formula	space group	system	functional	remark	result
amorphous SiO2 with 4.1 OH per 100 Å² of surface	-	trimethylaluminium adsorbed on a full inhibitor layer of bis(dimethylamino)dimethylsilane (bound by SiMe2(NMe2)2 + H* → SiC4H12N* + C2H7N; 2.1 per nm²), less one molecule per cell,, 1.45 nm² periodic slab model	transition-state theory on HSE06-D3(BJ)//r2SCAN+rVV10	not checked against measurements; one patch of a glass that a learned potential made; the reference layer relaxed to a lower form; the slab has a lower form; with estimated vibrations	kB T² d ln k_des/dT for molecular desorption at 250 °C 1.11 eV; log10[k_des,mol (s⁻¹)] at 150 °C 4.4; log10[k_des,mol (s⁻¹)] at 250 °C 7.0; log10[k_des,mol (s⁻¹)] at 350 °C 8.7
clean monoclinic HfO2(-111) slab	-	surface O atom (bonded to H and 2 Hf; 0.1 Å above the adsorbate-free surface's top heavy atom) beside reacted HCl (split into Cl (on Hf) and H (on O)), coverage = 0.76/nm2	PBEsol ΔSCF on r2SCAN+rVV10 geometries	its lab check passed, but had no case like this; other products may be lower	O 1s BE (vs. E_vac of the adsorbate-free surface, one-point calibration to experiment) 537.08 eV; O 1s chemical shift referenced to the substrate's own O 1s line 1.43 eV
gas-phase dissociation GeH3(OtBu) → GeH2(OtBu) + H	-	-	B2GP-PLYP-D3(BJ)//ωB97X-D3(BJ)	not checked against measurements	dissociation energy at 0 K 3.43 eV
an interstitial H2 molecule in amorphous InGaZnO4 (cooled at 270 K/ps)	-	-	HISS	a learned potential made the glass; not checked against measurements	standard deviation across sites next to voids of the minimum single-jump diffusion barrier of H2 (q = 0) 0.50 eV; standard deviation over void-adjacent sites of the lowest single-step barrier for H2 dissociation into a metal-bound H and a hydroxyl in charge state 0 0.17 eV
bare Ru(0001)	-	reaction Ru(C6H6)(chd) → C12H13Ru* + H* (by C-H scission; Ru(C6H6)(chd) = (benzene)(1,3-cyclohexadiene)ruthenium) at a full inhibitor layer of aniline (bound by aniline → C6H6N* + ½ H2; 1.9 per nm²), 1.57 nm² cell, gas at 10 Pa	transition-state theory on rev-vdW-DF2//r2SCAN+rVV10	not checked against measurements; a spectator ligand has slipped on or left its metal; an unconfirmed saddle; assumes that the H is carried off; the top may be a constrained point on the way into the layer; with estimated vibrations	log10 of the net rate per site in s⁻¹ at 150 °C, for this reaction in the absence of competing ones -1.1; log10 of the net rate per site in s⁻¹ at 250 °C, for this reaction in the absence of competing ones -1.1; log10 of the net rate per site in s⁻¹ at 350 °C, for this reaction in the absence of competing ones -1.1
amorphous Si40O70 (SiOₓ, x = 1.75)	-	reaction Si-O + NH3 → Si-NH2 + H-O of one molecule with one Si-O bond, single site chosen for a low-energy product: bond length 1.63 Å, Si under attack with 4 O neighbors, departing O with 2 Si neighbors and a bond angle of 139°	PBE0-D3(BJ) on r2SCAN+rVV10 geometries	barely checked against measurements; the glass is a bond-switching model; probably about 0.2 eV too low, to judge by coupled cluster on molecules	energy of the transition state with respect to the separated reactants (free molecule and glass) 0.58 eV; activation energy relative to the molecule's lowest-energy state next to the bond 0.95 eV
cleavage of the Si–Cl bond in the SiH2(SiH3)–Cl cluster model of halogen-etched silicon by OH⁻ in aqueous solution	-	3 additional explicit water molecules, 1 M etchant, direct pathway without adduct formation	B3LYP-D4/C-PCM	this method missed its lab check; rough, as its top isn't a saddle	Gibbs free energy increase at 25 °C between the two points that define the ωB97M-V barrier 33.6 kJ mol⁻¹
initially bare Au(100), after adsorbing 8.9 Br per nm²	-	1.34 nm² cell	r2SCAN+rVV10	a rebuilt layer, which a real surface needn't reach; from a provisional projection	average back-bond ICOHP to Au before surface modification (bonds that stay intact, surface Au that receives 1 added Br) -0.69 eV; average back-bond ICOHP to Au after surface modification (unbroken bonds, surface Au with 1 added Br) -0.69 eV
CuAu-ordered Ga0.5Al0.5As	-	Ge_Al, ordered phase of the alloy	DD-RSH-CAM	a lower state may be missing; a further charge may be stable; this method missed its lab check	most positive stable charge 1 e
Mo growth on Mo(110) by thermal ALD, half-cycle A: MoO2F2, half-cycle B: CH3OH	-	doses: 10 Pa for 2 s then 100 Pa for 10 s, with 5 s purges	a mean-field microkinetic model on rev-vdW-DF2 (worse than guessing on published processes)	this model missed its lab check; saturation is unsure, as dense layers rebuild the surface; no growth of Mo; that may be false, as this functional puts deposition too far uphill	net Mo atom uptake per ALD cycle at 100 °C 0.00 atoms/nm²
W(CO)6 adsorbed on β-Si3N4(0001) carrying 6.0 F atoms and 6.0 NH groups per square nanometre	-	non-dissociative adsorption, θ = 0.67 nm⁻²	rev-vdW-DF2//r2SCAN+rVV10	not checked against measurements	adsorption energy, defined as E(adsorbate/surface) − E(surface) − E(free adsorbate) -0.43 eV
tetragonal (P42/nmc) ZrO2 with Si on 9.38% of the cation sites	-	stress-free, one quasi-random Zr29Si3O64 cell	r2SCAN+rVV10	-	average volume per cation 33.36 Å3
breakup of the free SiH2(CF3)⁻ ion into separated SiH2 and CF3⁻ fragments	-	-	ωB97M-V//ωB97X-D3(BJ)	not checked against measurements	dissociation energy (T = 0 K) 3.02 eV
niobium nitride Nb4N3	I4/mmm	tungsten diffusing by the vacancy mechanism, substituting for Nb, as a complex with a vacant Nb site	RPBE on r2SCAN geometries	not checked against measurements; activation energies built on it missed their lab check	barrier to migration parallel to the (001) plane 3.57 eV; upper-bound activation energy for migration in three dimensions 4.34 eV; highest saddle-point energy for solute jumps, relative to the most stable solute–vacancy pair 3.52 eV
mono-H-terminated Si(100)-(2×1) (one H bonded to each dimer atom)	-	etch step (*Si)2(*SiH)SiH + NH3(g) → (*Si)2SiH(NH2) + *SiH2 (NH3 breaking the Si-Si dimer bond), in-plane supercell area: 1.18 nm2	r2SCAN+rVV10	-	new Si–N bond length in the product 1.72 Å; new Si–H bond length in the product 1.48 Å
(110)-oriented ZnF2 surface	-	reaction Zn(HCOO)2* → Zn vacancy + Zn(HCOO)2(g) at a top Zn atom (originally bonded to 5 F), in-plane supercell area: 1.65 nm2	rev-vdW-DF2//r2SCAN+rVV10	not checked against measurements; a state may be metastable	E_des of the etch product 3.28 eV
bare tungsten(110)	-	reaction AlMe3 → C3H8Al* + H* (by C-H scission; AlMe3 = trimethylaluminium), cell footprint 1.13 nm², gas pressure set to 10 Pa	transition-state theory on r2SCAN+rVV10	this method missed its lab check on sticking probabilities; a lower path may exist; with estimated vibrations	log10 of the net rate per site in s⁻¹ at 150 °C, for this reaction in the absence of competing ones 4.5; log10 of the net rate per site in s⁻¹ at 250 °C, for this reaction in the absence of competing ones 4.4; log10 of the net rate per site in s⁻¹ at 350 °C, for this reaction in the absence of competing ones 4.4; log10 of the net rate per site in s⁻¹ at 450 °C, for this reaction in the absence of competing ones 4.4
free pair of neutral arsenic and lead atoms	-	lowest-energy electronic solution found, head-on encounter, energy as ECM	scalar-relativistic LDA	not checked against measurements	minimum interatomic separation R_min in a collision at 300 eV 0.941 Å; minimum interatomic separation R_min in a collision at 1000 eV 0.698 Å; minimum interatomic separation R_min in a collision at 3000 eV 0.511 Å
loss of bromine from Al(N(CH3)2)2Br* to form Al(N(CH3)2)2* and Br* on aluminum-terminated Al3Ta(110)	-	-	r2SCAN+rVV10//rev-vdW-DF2	the same calculation in rev-vdW-DF2 missed its lab check; the top lies below the separated reactants or products	intrinsic activation energy of the surface step, from the adsorbed reactant 0.62 eV; transition-state level on the energy profile, with the gas-phase reactant as zero -2.74 eV
dissociative ionization of gas-phase C2F5Cl by electron impact to give C2F5⁺ + Cl + 2e⁻	-	parent molecule: chloropentafluoroethane	CCSD(T)//ωB97X-D3(BJ)	-	0 K thermochemical limit for the reaction 12.88 eV
reaction Ni(Cp)* → Ni(cyclo[CCHCHCHCH])* + H* on Ni(111)	-	-	rev-vdW-DF2	this method missed its lab check; the barrier may be too low, as DFT didn't follow the whole path	intrinsic activation energy of the surface step, from the adsorbed reactant 0.58 eV
dissociative ionization of gaseous NiI by electron impact to form Ni⁺ + I + 2 e⁻	-	-	B2GP-PLYP-D3(BJ)//ωB97X-D3(BJ)	not checked against measurements; includes a large, rough spin-orbit shift	0 K thermochemical limit for the reaction 10.56 eV
polar dissociation of an isolated NbF2Cl3 molecule to NbF2Cl2⁺ and Cl⁻ by electron impact	-	-	ωB97M-V//ωB97X-D3(BJ)	not checked against measurements	0 K thermochemical limit for the reaction 7.68 eV
wurtzite polymorph of Al0.75Sc0.25N with As substituting for 4.17 of every 100 anions	-	unstressed, disorder represented by a single Al36Sc12N46As2 quasirandom cell	PBEsol	-	c-axis longitudinal speed of sound under open-circuit conditions 9.00 km/s
rutile GeO2	-	Al_Ge, charge 0, spin 1/2, about Cs symmetry, nucleus: O with 2 Ge at 1.85 to 1.87 Å and 1 Al at 1.91 Å, 2.66 Å from the atom with the most spin, mean of 2 alike	HSE06	-	oxygen-17 hyperfine interaction tensor eigenvalue closest to zero 0.61 MHz; ¹⁷O principal hyperfine coupling constant (middle by magnitude) 0.73 MHz; oxygen-17 hyperfine interaction tensor eigenvalue farthest from zero -19.2 MHz; A_iso^core(¹⁷O) 5.35 MHz
amorphous Al2O3 with 7.2 OH per 100 Å² of surface	-	reaction [C11H19O2]* + Mo(CO)6 → [C11H19O2]Mo(CO)5* + CO at a full inhibitor layer of 2,2,6,6-tetramethyl-3,5-heptanedione (enol) (bound by Hthd + OH* → C11H19O2* + H2O; 1.8 per nm²), cell footprint 1.11 nm², gas pressure set to 10 Pa	transition-state theory on ωB97M-V//r2SCAN+rVV10	not checked against measurements; one patch of a glass that a learned potential made; the slab has a lower form; with estimated vibrations	log10 of the net rate per site in s⁻¹ at 150 °C, for this reaction in the absence of competing ones -18.8; log10 of the net rate per site in s⁻¹ at 250 °C, for this reaction in the absence of competing ones -15.3; log10 of the net rate per site in s⁻¹ at 350 °C, for this reaction in the absence of competing ones -12.9
amorphous In-Ga mixed oxide with a molar In-to-Ga ratio of 3:1	-	10 non-hydroxyl O atoms (those within 4 Å of the defect) at interstitial H (charge -1; as a hydroxyl; nearest metals In at 2.6 Å, In at 2.6 Å, In at 3.2 Å, Ga at 3.2 Å and In at 3.3 Å)	r²SCAN	not checked against measurements; a learned potential made the glass; it may ionize in a larger cell; metals trap two of the electrons, and in HSE06 such forms are almost never as stable as charge +1; without the cell's charged background, about 0.2 eV higher per unit of positive charge	average defect-induced change in the initial-state O 1s binding energy of the same atoms -0.04 eV
an O vacancy near the interface of amorphous HfO2 on amorphous InGaZn4O7	-	0.2 Å into the amorphous HfO2 from interface 1, total charge +2, reaction: H in the O vacancy + H on a nearby anion → the vacancy + H2	HSE06 + transition-state theory with a kT/h prefactor	one path at one site in one model; may include a change elsewhere in the stack; not checked against measurements	log10(k_forward [s⁻¹]), ZPE included, at 125 °C 1.5; log10(k_forward [s⁻¹]), ZPE included, at 400 °C 6.4; log10 of the reverse-reaction rate per second with zero-point vibrational energy correction, 125 °C -1.8; log10 of the reverse-reaction rate per second with zero-point vibrational energy correction, 400 °C 4.4
bare C54-TiSi2(001) slab	-	reaction MoCl5 → MoCl4* + Cl* at a full inhibitor layer of acetylacetone (enol) (bound by Hacac → C5H7O2* + H*; 2.6 per nm²), less one molecule per cell,, 1.57 nm² periodic slab model	rev-vdW-DF2//r2SCAN+rVV10	not checked against measurements; from a constrained structure, not a true saddle; the inhibitors move aside, over an unknown barrier; the slab has a lower form	TS energy relative to separated reactants -5.12 eV; surface reaction barrier starting from the adsorbed state 0.15 eV; shift of the transition-state energy by the inhibitor, inhibited less uninhibited surface, each at its best site 1.69 eV
indium incorporated at one Si lattice site 1.5 Å beneath the IrSi(011) surface (Si-terminated)	-	indexed with b < a < c	RPBE on rescaled rev-vdW-DF2 geometries	the same calculation in rev-vdW-DF2 missed its lab check on pure metals; metastable, as the impurity lies lower away from the site	substitution energy E_sub with InH3 gas minus 3/2 H2 as the In reservoir and solid Si as the Si reservoir 0.59 eV
cleavage of hydrogen from surface-bound CH2C(CH2)NH, with CH2C(CH2)N and H both staying adsorbed, on θ-CuAl2(001) terminated by aluminum	-	-	harmonic transition-state theory on rev-vdW-DF2	this method missed its lab check on barriers; the surface itself rearranges	log10 of the forward rate coefficient in s⁻¹ at 200 °C -0.4; log10 of the forward rate coefficient in s⁻¹ at 300 °C 2.0; log10 of the forward rate coefficient in s⁻¹ at 400 °C 3.7; log10(k_rev/s⁻¹) at 300 °C, per site at unit coverages 0.3
4H-SiC(11-20), otherwise H-terminated	-	reaction H(g) + Cl* → HCl(g) (abstraction by a radical) at a surface Si atom, adjacent C-H group, surface supercell of 1.07 nm²	RPBE//r2SCAN+rVV10	not checked against measurements	adsorption energy prior to reaction, negative for binding 0.08 eV; energy of reaction between isolated reactants and isolated products -0.24 eV; energy change from separated reactants to products still adsorbed on the surface -0.21 eV; desorption energy of the gaseous product -0.03 eV